HSE06+D3(BJ) gives ordered In0.5Ga0.5P0.5Sb0.5 [P3m1] a theoretical E_gap of 0.68 eV.

MACE-MPA-0 (machine-learned potential) predicts that Ga4P3As [Amm2] (remark: without LO-TO splitting) has a maximum zone-center phonon frequency (no LO-TO splitting) of 346 cm⁻¹.

DFT (PBEsol) gives TiNb2N3 [C2/m] ((001) in-plane biaxial strain of +1.5%) a theoretical E_gap of 0.00 eV.

r2SCAN meta-GGA gives ordered PtPdGe0.5Si1.5 [Pm] a cell length a of 5.651 Å, a lattice parameter b of 3.561 Å, a unit cell dimension c of 12.15 Å, a calculated density of 10.32 g/cm³, a mean nearest-neighbor separation of 2.443 Å and a conventional unit cell angle β of 90.21 degrees.

PBE0 predicts that CdSnF6 [R-3] (ε_biax = +4.5% in the (0001) plane, all other strains zero) has a theoretical E_gap of 6.58 eV.

PET-OMat-S (machine-learned potential) predicts that NbWCN [Pmm2] has a formation enthalpy of -0.61 eV atom⁻¹.

r2SCAN meta-GGA gives InYTeSe [Ima2] a hole effective mass (harmonic mean over directions) of 0.233 m_0.

GLLB-SC gives ordered MoS1.5Se0.25Te0.25 [Pm] (remark: doubtful) a CBM effective mass of 0.64 m_0.